Compound  Space group  Case  Theory  Remark  Result
Nb4N3  I4/mmm  Na on Nb's site, the lowest of the inequivalent sites, rich limits set by the pure elements or spontaneous vacancies, ignoring other compounds  DFT (r2SCAN)  not checked against measurements  heat of solution of bulk sodium at the Nb-rich limit 1.19 eV; heat of solution of bulk sodium at the N-rich limit -0.44 eV
amorphous HfO2 surface at a coverage of 6.7 OH per nm²  -  C atom (in C12H33HfN4; bonded to 2 H, N and C; C-N 1.45 Å, C-C 1.52 Å; one of 3 alike) of reacted Hf(NEtMe)4 (turned into C12H33HfN4 (with H from the slab, on O)), coverage 0.42 × 10¹⁴ cm⁻²  PBEsol ΔSCF on r2SCAN+rVV10 geometries  its lab check passed, but had no case like this; one small patch, and a learned potential made the glass; other products may be lower  binding energy E_b of the carbon 1s level with respect to the vacuum level of the surface without adsorbates (calibrated to one measured line) 289.93 eV
bare tetragonal SrTiO3(001), SrO-ended  -  ordered monolayer of the carboxylic acid C13H26O2 (R-COOH → RCOO* + H*, R = dodecyl, H* on a surface anion), 3.3 × 10¹⁴ molecules/cm², 1 per cell  BEEF-vdW on rev-vdW-DF2 geometries  not checked against measurements  ΔE_rxn per molecule (vs uncoated surface + gas, negative if favourable) -2.82 eV
the reaction CH2CHCH2O* + O* → CH2CHCHO* + OH* on Ni(111)  -  -  harmonic transition-state theory on rev-vdW-DF2  this method missed its lab check on barriers  base-10 logarithm of the per-site forward rate constant in s⁻¹ at 200 °C and unit coverages 2.0; base-10 logarithm of the per-site forward rate constant in s⁻¹ at 300 °C and unit coverages 3.9; base-10 logarithm of the per-site forward rate constant in s⁻¹ at 400 °C and unit coverages 5.3; log₁₀(k_−1/s⁻¹), reverse step, per site with θ = 1 for each reacting adsorbate, T = 300 °C 1.4
4H-silicon carbide  -  interstitial silicon, 4H polytype, charge +1, spin 1/2, about C1 symmetry, nucleus: Si with 4 C at 1.87 to 1.89 Å, 2.93 Å from the atom with the most spin  hybrid DFT (HSE06)  this charge is never the stable one; probably depends on the cell's size; sensitive to the k-mesh; rough, as it's sensitive to the k-mesh; the isotropic part lacks core polarization  isotropic HFCC of ²⁹Si -41.6 MHz; anisotropic HF interaction constant b for ²⁹Si (defined by A∥ = a + 2b) -1.20 MHz
hydrogen interstitial (H_i) in amorphous Sn-Zn oxide with Sn:Zn = 1:1  -  model 2 (155 atoms/cell)  HISS  a learned potential made the glass; not checked against measurements; corrected for the glass's own relaxation  energy below the CB edge at which the formation energies of the most stable +1 site and the most stable -1 site cross (hydride only for charge -1) -0.51 eV
initially bare monoclinic WO3(001), after adsorbing 1.8 HF per nm²  -  1.08 nm² cell  r2SCAN+rVV10  -  Q_Bader (mean) of added H bound to 1 O 0.64 e; d(H-O), mean for added H bonded to 1 O 0.977 angstrom
AlHCl(ads) → AlH(ads) + Cl(ads) on RuAl(110) with mixed Al/Ru termination  -  -  rev-vdW-DF2  this method puts whole depositions too far uphill  reaction energy at infinite separation of the adsorbed species 0.63 eV
the second intermediate in the aqueous cleavage of the Ge-O bond of Ge(GeH3)3-OH (a cluster model of germanium) by HF2⁻  -  3 further explicit waters, etchant at 1 mol/L, associative path; at this point: adduct  B3LYP-D4/C-PCM  -  Ge(central)–O(leaving) bond length 2.522 angstrom; internuclear separation R(Ge–F) of the new bond 1.902 angstrom
single scandium atom on free-standing graphene with a divacancy whose 4 rim atoms alternate N, O, N, ...  -  transition-state structure for through-plane migration across the sheet  r2SCAN+rVV10  the spin state depends on the k-mesh  Hirshfeld spin moment of Sc 0.65 μ_B; total magnetization 1 μ_B
AlN (wurtzite), Ca content 16.7% and Si content 16.7% of cation sites  -  (0001) film under +2% biaxial strain, one quasirandom Al32Ca8Si8N48 supercell, lowest of the unconstrained polarization-reversal paths found, 48 f.u. reversed  HSE06 on r2SCAN+rVV10 geometries  -  calculated E_gap (at the transition state) 3.66 eV
gas-phase oxygen transfer Rh(acac)(cod) + N2O → RhO(acac)(cod) + N2  -  acac: acetylacetonate, cod: 1,5-cyclooctadiene  transition-state theory with Eckart tunneling on PW6B95-D3(BJ)//ωB97X-D3(BJ)  the same calculation in ωB97M-V missed its lab check on rates; needs a change of spin, so may be far slower; a far lower saddle may exist  log10 of the HPL rate coefficient (cm³ molecule⁻¹ s⁻¹) on the triplet PES at 100 °C -38.6; log10 of the HPL rate coefficient (cm³ molecule⁻¹ s⁻¹) on the triplet PES at 200 °C -33.1; log10 of the HPL rate coefficient (cm³ molecule⁻¹ s⁻¹) on the triplet PES at 300 °C -29.5; log10 of the HPL rate coefficient (cm³ molecule⁻¹ s⁻¹) on the triplet PES at 400 °C -27.0
O2* → 2 O* on MeCp-precovered Rh(211) (1.7 MeCp nm⁻²)  -  A = 1.78 nm²  RPBE//rev-vdW-DF2  the layer has a lower arrangement that the search missed; counts from the reactant's rearranged layer; the top may be too high, as its layer is in a higher form than the reactant's; any barrier to entering the layer is left out  apparent activation barrier, referenced to the gas-phase reactant -1.47 eV
aqueous [In(CH2N5)2(OH)(H2O)3]  -  distorted octahedral, singlet, ligand bound by 2 ring N; ligand, in any protonation state: 5-aminotetrazolate  B3LYP-D4/C-PCM with no outer waters  -  shortest bond length from In to the ligand's ring N 2.191 Å; longest bond length from In to the ligand's ring N 2.220 Å; d(In–OH) 2.077 angstrom; shortest In–O(aqua) bond length 2.284 angstrom; maximum In–O(water) bond length 2.335 angstrom
reaction Ir(C2H4)2(acac)* → Ir(C2H4)(acac)* + C2H4* on Ir(111) precovered with 2.5 acac per nm²  -  1.61 nm² cell, acac: acetylacetonate  optB88-vdW//rev-vdW-DF2  the same calculation in rev-vdW-DF2 missed its lab check on clean surfaces' barriers; the barrier may be far too high, as the path may not begin at the reactant's lowest pose  activation barrier relative to the adsorbed reactant 1.64 eV; apparent activation barrier, referenced to the gas-phase reactant 0.47 eV
a-Al2O3 between two Mo(110) contacts (6.2 extra O/nm²)  -  Mo atom (bonded to 1 O at 2.08 Å, 1 H at 2.13 Å and 6 Mo at 2.58 to 3.20 Å; bonded to the added H; in the electrode's outer plane) at H on O's site (1.0 Å outside the electrode's outer plane) in a stack  LAK ΔSCF on r2SCAN geometries  atoms' shifts narrowly missed their lab check; one small model of the interface; the stack has a lower, rebuilt form  Fermi-level-referenced Mo 3d5/2 binding energy (calibrated with one measured line) 228.14 eV; Mo 3d core-level shift relative to the mean binding energy inside the defect-free electrode 0.02 eV
cubic diamond (carbon)  -  zinc on a lattice site, charge state 0, 2 unpaired spins  DFT (r2SCAN)  rough, as its spin state depends on the k-points  off-center displacement of Zn 0.05 angstrom
cubic niobium (Nb)  Im-3m  substitutional Au on the Nb site at the 1/2⟨111⟩ edge dislocation, b = 1/2⟨111⟩, line direction ⟨112⟩, slip plane (110), defect spacing of 8.0 Å along the line  DFT-PBEsol  the same calculation in r2SCAN missed its lab check in other metals; only the best place tried, as it's hardly bound or is repelled  defect–dislocation binding energy, positive for attraction 0.00 eV
amorphous Ga-Zn oxide (Ga:Zn = 1:1)  -  O atom (neighbours Ga at 1.82 Å (which has 4 O), Ga at 1.83 Å (4 O), Zn at 1.96 Å (4 O)), defect-free, quenched sample 3  LAK ΔSCF on r2SCAN geometries  not checked against measurements; a learned potential made the glass  E_B(O 1s) − ⟨E_B(O 1s, defect-free film)⟩ 0.06 eV
V_O defect in amorphous In-Zn oxide, In/Zn = 5/1  -  model 7 (174 atoms/cell)  r2SCAN + transition-state theory  a learned potential made the glass; not checked against measurements; corrected for the glass's own relaxation  log10 of the Arrhenius prefactor of the diffusivity in cm²/s for charge +2 between 100 and 400 °C -1.1
bare α-quartz SiO2(0001), closed by siloxane bridges  -  reaction Hf(NEtMe)4 → Hf(NEtMe)3* + NEtMe* (dissociative adsorption), surface supercell of 1.44 nm²  RPBE//r2SCAN+rVV10  r2SCAN+rVV10 missed its lab check on barriers; another bond may react more easily; may be largely strain  barrier for the reverse reaction 0.14 eV
amorphous In-Ga-O with In:Ga = 3:1  -  Ga atom (bonded to 5 O at 1.88 to 2.04 Å), melt-quench model no. 6, without defects  LAK on r2SCAN geometries  such values missed their lab check; a learned potential made the glass  gallium-71 quadrupolar coupling C_Q 8.4 MHz
orthorhombic titanium disilicide (TiSi2)  Fddd  phosphorus trapped by the silicon vacancy  PBEsol on rescaled r2SCAN geometries  not checked against measurements; the lowest interstitial has a host atom off its site, which may take a high barrier to reach; in the undisturbed crystal it would dissolve less, bind to vacancies more strongly and perhaps move faster  common logarithm of the vacancy content per matrix atom that puts half of the P in P–vacancy complexes at 100 °C -73.2; common logarithm of the vacancy content per matrix atom that puts half of the P in P–vacancy complexes at 400 °C -40.3; common logarithm of the vacancy content per matrix atom that puts half of the P in P–vacancy complexes at 800 °C -25.1
Sc(Me-amd)3 adsorbed on Sc/Si-terminated ScSi(010) (axes c < a < b)  -  Me-amd: N,N'-dimethylacetamidinate  r2SCAN+rVV10//rev-vdW-DF2  the same calculation in rev-vdW-DF2 missed its lab check on binding energies  Gibbs adsorption energy within the harmonic approximation at 200 °C and 10 Pa -2.32 eV; Gibbs adsorption energy within the harmonic approximation at 300 °C and 10 Pa -1.93 eV; Gibbs adsorption energy within the harmonic approximation at 400 °C and 10 Pa -1.54 eV
1T-HfS2  P-3m1  Te on S's site  r2SCAN+rVV10 with HSE06 band edges + a polaron self-interaction correction  may be too deep  transition level ε(1+/0) measured from the VBM 0.14 eV; transition level ε(1+/0) measured down from the CBM 1.71 eV
(111) face of TiN with a full O adlayer, one-third H-capped, occupying the positions of the missing next N layer  -  O atom (in a molecule with no bond to the surface; bonded to H and C; accepting an H bond from O, donating an H bond to O) of intact adsorbed MeOH, coverage 1.08 × 10¹⁴ cm⁻²  r2SCAN+rVV10  an idealized termination  length of the O–H bond 0.98 angstrom; length of the O–C bond 1.43 angstrom; r(H···A) as hydrogen-bond acceptor from O–H 1.64 angstrom; H···acceptor distance of the hydrogen bond donated to O 1.85 angstrom; z − z(top heavy atom of the adsorbate-free surface) 2.2 angstrom
Mg_Si in NiSi(010) (Ni/Si-terminated, site depth 3.3 Å)  -  c > a > b cell setting  RPBE on rescaled rev-vdW-DF2 geometries  the same calculation in rev-vdW-DF2 missed its lab check on pure metals  Mg_Si defect formation energy with chemical potentials from solid Mg and solid Si 0.56 eV; segregation energy relative to the equivalent site 5.0 Å below the surface (negative if this site is favored) -0.19 eV
CF2/Si(111):OH, with each top-layer Si bonded to a single OH  -  coverage 0.87 per nm², reacted: its C on 2 Si, inserted into a surface bond, and in the surface 1 Si-Si bond opened  ωB97M-V//r2SCAN+rVV10  not checked against measurements; an idealized termination; other products may be lower  E_ads for reactive adsorption from the gas phase (negative if exothermic) -1.54 eV
AlI3 adsorbed on Al-terminated γ-TiAl(110) precovered with 4.4 N(CH3)2 per nm²  -  A = 1.37 nm²  rev-vdW-DF2  this method missed its lab check on clean surfaces; the surface itself rearranges; the layer rearranges into a higher form than its reference, and a lower one may exist  binding energy to the surface (negative if bound) -0.79 eV
rutile (titanium dioxide)  -  manganese incorporated on the titanium sublattice, charge +1, spin 2, about C1 symmetry, nucleus: O with 3 Ti at 1.94 to 1.99 Å, 4.13 Å from the atom with the most spin, mean of 4 alike  r2SCAN on HSE06 geometries  a lower, rearranged state exists  oxygen-17 quadrupole coupling constant (QCC) 1.33 MHz; Voronoi atomic spin population ρ 0.029 electrons
triclinic ordered GeSe0.25S0.75  P-1  tantalum incorporated on the germanium sublattice, ordered alloy, Wyckoff site 2i with 3 S neighbors at an average distance of 2.44 Å, chemical potentials of the pure elements  r2SCAN+rVV10 with HSE06 band edges  not checked against measurements  formation energy ΔE_f with the Fermi level at the center of the bandgap 0.56 eV; ground-state defect charge for E_F − E_V = E_g/2 0.00 e
hexagonal palladium silicide (Pd2Si)  P-62m  Os dissolved, rich limits from the elemental reference phases or the onset of spontaneous vacancy formation, neglecting secondary compound phases  optB86b-vdW on r2SCAN geometries  the same calculation in r2SCAN missed its lab check  equilibrium E_a for Pd-vacancy-assisted diffusion from the ground-state site, Pd-rich 2.94 eV; activation energy for Pd-vacancy-mediated diffusion at equilibrium under Si-rich conditions, referenced to the most stable site 1.93 eV